monoclinic KCmSiSe4 [P21, no. 4] was studied in r2SCAN+rVV10, where its n(K 3p) per atom summed over filled states equals 6.0, its centroid of the occupied K 3p PDOS (E_VBM = 0) equals -13.27 eV, its occupation number n_6d per Cm atom equals 1.8, its occupation number n_5f per Cm atom equals 7.1, its centroid of the occupied Cm 5f PDOS (VBM set to zero) equals -2.63 eV and its n(Si 3p) per atom summed over filled states equals 2.3.

Within r2SCAN+rVV10, tetragonal La5GeSe4 [I4/m, no. 87] is found to have a n(La 5d) per atom summed over filled states of 2.0, a n(La 4f) per atom summed over filled states of 0.2, an occupied La 4f band center relative to the Fermi level of -2.26 eV, a n(Ge 4s) per atom summed over filled states of 1.3, an occupied Ge 4s band center relative to the Fermi level of -7.88 eV and a n(Ge 4p) per atom summed over filled states of 3.0.

Within r²SCAN, orthorhombic Ga2Pt3Rh [Pmc21, no. 26] is found to have an unscreened plasma energy of the conduction electrons of 3.31 eV, a lowest unscreened intraband plasma energy over electric-field directions of 2.81 eV, a first (lowest) plasmon energy of 21.06 eV, a plasmonic figure of merit −ε′/ε″ at 633 nm of 0.19, a solar-weighted absorptance of an optically thick sample of 39 % and a daylight transmission at 10 nm thickness of 22 %.

orthorhombic Ta3UO10 [Fddd, no. 70] was studied in r2SCAN+U, where its average Bader volume per U atom equals 16.4 Å³, its average Bader volume per Ta atom equals 9.0 Å³ and its average Bader volume per O atom equals 14.6 Å³.

V6Ga2Al [P-1] was studied in r²SCAN (remark: metallic, and in good metals electrons carry most of the heat), where its K/G equals 2.23, its longitudinal wave speed cL equals 6.52 km s⁻¹, its transverse speed of sound equals 3.45 km s⁻¹, its average sound velocity equals 3.86 km s⁻¹, its characteristic Debye temperature Θ equals 480 K and its minimum lattice thermal conductivity equals 1.3 W/mK.

trigonal RhMn2Te6 [P-31m, no. 162] was studied in r2SCAN+rVV10, where its volume scaling exponent of the magnetic moment equals 0.66 and its modulus of hydrostatic compression equals 36.8 GPa.

C26H28Cl2N4O2RuS2 [C2] was studied in r2SCAN+rVV10, where its ΔE_hull equals 263 meV per atom, its atomization energy per atom equals 4.81 eV/atom and its density equals 1.70 g/cm3.

Within r²SCAN, monoclinic Sn2Ag3La [C2/m, no. 12] is found to have an intraband plasma frequency of 3.60 eV, a root mean square (RMS) electron velocity on the Fermi surface of 6.38 ×10⁵ m/s, a product of resistivity and mean free path of 25.4 ×10⁻¹⁶ Ω m², a smallest principal plasma frequency of 2.65 eV, a largest principal plasma frequency of 4.25 eV and an electrical resistivity times electron mean free path (ρ·λ) for transport along the best axis of 18.5 ×10⁻¹⁶ Ω m².

Within r²SCAN, LuGaTeO6 [P312] is found to have a magnitude of e²qQ/h at the O site of 6.14 MHz and a highest-frequency O NQR line of 1.67 MHz.

Within r²SCAN, VMn2Co5 [I4/mmm] is found to have a n(V 3d) per atom summed over filled states of 4.0, an occupied V 3d band center relative to the Fermi level of -2.53 eV, a n(Mn 3d) per atom summed over filled states of 5.7, an occupied Mn 3d band center relative to the Fermi level of -2.42 eV, a n(Co 3d) per atom summed over filled states of 7.7 and an occupied Co 3d band center relative to the Fermi level of -2.85 eV.

Within r2SCAN+rVV10, As8Se9 [R-3m] is found to have a volume-normalized absorption cross section of a small nanosphere in water (400–700 nm) of 5.8 μm²/μm³ and a volume-normalized absorption cross section of a small nanosphere in water (700–1350 nm) of 1.5 μm²/μm³.

Within r²SCAN, tetragonal YCaSi4 [I-4m2, no. 119] is found to have an interband imaginary permittivity ε″ at 3 eV of 13 and an interband imaginary permittivity ε″ at 5 eV of 7.9.